Calculated properties

According to r2SCAN meta-GGA, hexagonal CaLaGa (#194) has a 5d-projected electron count per La site in the occupied bands of 2.5, an occupied La 5d band centre relative to E_F of -1.45 eV, a 4f-projected electron count per La site in the occupied bands of 0.1, an occupied La 4f band centre relative to E_F of -0.84 eV, a 4s-projected electron count per Ga site in the occupied bands of 1.3 and an occupied Ga 4s band centre relative to E_F of -5.65 eV.

At the r2SCAN meta-GGA level, rhombohedral Mg2InVO6 (#146) shows a first-neighbor distance r(V–O) of 1.78 Å, a first-neighbor distance r(Mg–O) of 1.98 Å and a first-neighbor distance r(In–O) of 2.05 Å.

At the r²SCAN+rVV10 level, In2Bi (I4/mmm) shows a hyperbolic window width of 0.00 eV and an absorptive part ε_2 of the interband dielectric function averaged from 800 to 2500 nm of 52.

According to r2SCAN meta-GGA, monoclinic NbPdSi (#11) has a ΔH_f of -0.68 eV atom⁻¹.

According to r²SCAN+U, tetragonal CaMg30FeO32 (#123) has a B/G ratio of 1.28, a longitudinal speed of sound of 9.57 km/s, a transverse elastic wave velocity v_t of 5.92 km/s, an average sound velocity of 6.53 km/s, a Debye temperature θ_D of 918 K and a κ_min of 2.7 W/mK.

At the r²SCAN+rVV10 level, monoclinic NiCoSe4 (#10) shows a first-neighbor distance r(Co–Se) of 2.34 Å and a first-neighbor distance r(Ni–Se) of 2.36 Å.

According to r2SCAN meta-GGA, tetragonal Cu6ZnFe2Sn3S12 (#82) has a first-neighbor distance r(Cu–S) of 2.30 Å, a first-neighbor distance r(Fe–S) of 2.32 Å, a first-neighbor distance r(Zn–S) of 2.34 Å and a first-neighbor distance r(Sn–S) of 2.44 Å.

According to r2SCAN meta-GGA, trigonal CuPdAsO6 (#163) has a ΔH_f of -0.75 eV atom⁻¹.

According to r2SCAN meta-GGA, orthorhombic Fe2Co (#65) has an optical dielectric constant (real part, 633 nm) of -2.9 and a dielectric loss factor ε″ at 633 nm wavelength of 19.

At the r2SCAN meta-GGA level, orthorhombic Pr2Zn5Pb (#63) shows a shortest Zn–Zn distance of 2.54 Å, a first-neighbor distance r(Zn–Pb) of 2.72 Å and a first-neighbor distance r(Pr–Zn) of 3.12 Å.

At the r2SCAN meta-GGA level, monoclinic K2Li2ZrO4 (#12) shows an electron effective mass along the b axis of 0.60 m_0, a conduction-band effective mass at 2° from the c axis of 1.2 m_0 and an electron effective mass at 2° from the normal to the bc plane of 16 m_0.

At the r2SCAN meta-GGA level, Sr2CoIn3 (P63/mmc) shows an orbital-resolved DOS at E_F for Sr 4d (eV⁻¹ per Sr atom) of 0.40, an orbital-resolved DOS at E_F for Co 3d (eV⁻¹ per Co atom) of 0.69, an orbital-resolved DOS at E_F for In 5s (eV⁻¹ per In atom) of 0.059 and an orbital-resolved DOS at E_F for In 5p (eV⁻¹ per In atom) of 0.42.

At the HSE06 hybrid DFT level, orthorhombic C4H11NO4 (#29) shows a theoretical E_gap of 6.70 eV.

At the r2SCAN meta-GGA level, monoclinic Li2SnO3 (C2/c) shows an elastic tensor component C44 of 43.2 GPa, an elastic tensor component C55 of 41.6 GPa, an elastic tensor component C66 of 83.1 GPa, an elastic tensor component C15 of -25.8 GPa, an elastic tensor component C25 of 30.0 GPa and an elastic tensor component C35 of 2.0 GPa.

At the r2SCAN meta-GGA level, orthorhombic ZrNiAl2 (#63) shows an average partial charge on zirconium by Bader partitioning of 1.37 e, an average partial charge on nickel by Bader partitioning of -3.13 e and an average partial charge on aluminum by Bader partitioning of 0.88 e.

At the r²SCAN + SOC level, PbFe3(PO4)(SO4)(OH)6 (R3m) shows an anisotropy constant K of 0.084 MJ/m³ and an E_MAE of 0.045 meV per magnetic atom.

According to r²SCAN+U+rVV10, monoclinic CsAgMoBr6 (#5) has an average volume per atom of 36.8 Å³ per atom.

According to r2SCAN meta-GGA, orthorhombic Y3Al3Sn2 (#63) has a DOS at the Fermi level (SOC included) of 0.49 per eV per atom.

According to r2SCAN meta-GGA, hexagonal Ti3FeCu2Al3 (#189) has a ρλ figure of merit along the worst transport axis of 21.9 ×10⁻¹⁶ Ω m².

According to r²SCAN+U, LiCrGe2O6 (C2/c) has an abs(C_Q) for Cr of 6.72 MHz, a highest zero-field quadrupole resonance frequency of the Cr nuclei of 3.64 MHz, a germanium electric field gradient (V_zz) of -5.73 ×10²¹ V/m², a Ge quadrupolar asymmetry parameter η_Q of 0.67, an abs(C_Q) for Ge of 27.1 MHz and a highest zero-field quadrupole resonance frequency of the Ge nuclei of 4.36 MHz.

According to r2SCAN meta-GGA, tetragonal niobium dioxide (#88) has a first-neighbor distance r(Nb–O) of 1.92 Å.

At the r²SCAN+rVV10 shifted to the HSE06 gap level, monoclinic C15H12Br2N2O3 (#9) shows a direct absorption onset at α = 1 μm⁻¹ of 3.27 eV, a theoretical absorption onset relative to the band gap of 0.09 eV, a direct absorption onset at α = 10 μm⁻¹ of 3.29 eV, a linear absorption coefficient (direct transitions, 589 nm) of 0.00 per μm and an ideal solar conversion efficiency of a 0.5 micron thick PV cell without phonon-assisted absorption of 2.4 %.

According to r2SCAN meta-GGA, tetragonal CaZnF4 (#141) has an electron DOS effective mass of 0.64 m_0, a conduction-band effective DOS at 300 K of 1.3e+19 cm⁻³, an energy separation between the two lowest conduction bands of 3.29 eV, a hole effective mass of 5.5 m_0, a valence-band density-of-states effective mass of 16 m_0 and an effective density of states at the valence band edge at 300 K of 1.6e+21 cm⁻³.

At the r2SCAN meta-GGA level, Rb2SnH4 (P21/m) shows a conduction-band effective mass at 5° from the a axis of 0.43 m_0, an electron effective mass along the b axis of 2.0 m_0 and an electron effective mass at 5° from c* of 4.5 m_0.